Simulation summary

| Formula | Symmetry | Method | Remark | Surface band gap (semilocal DFT) [eV] |
|---|---|---|---|---|
| BeCd2Te3 | P2_1/c, no. 14 | a search for surface states (r2SCAN+rVV10) | may differ on a face or cut of like energy | 1.94 |
| Al2CdTe4 | Pmn2_1, no. 31 | a search for surface states (r2SCAN+rVV10) | - | 1.78 |
| Hf2N2Te | Immm, no. 71 | a search for surface states (r2SCAN) | - | 1.10 |
| CuAlTe2 | Pmc21 | a search for surface states (r2SCAN) | - | 1.22 |
| Cu2HgSiTe3Se | Cm | a search for surface states (r2SCAN+rVV10) | may differ on a face or cut of like energy; a learned potential puts a cut that couldn't be used 0.07 J/m² lower; a narrow gap among heavy atoms, without spin-orbit coupling | 0.14 |
| Cu2BeSiSe2S2 | Pc | a search for surface states (r2SCAN) | - | 2.06 |
| PbCaS2 | Fd-3m, no. 227 | a search for surface states (r2SCAN+rVV10) | - | 2.46 |
| ordered In2Se0.5S2.5 | Pmmn, no. 59 | a search for surface states (r2SCAN+rVV10) | may differ on a face or cut of like energy; a learned potential puts a cut that couldn't be used 0.05 J/m² lower; the crystal distorts in a learned potential | 0.80 |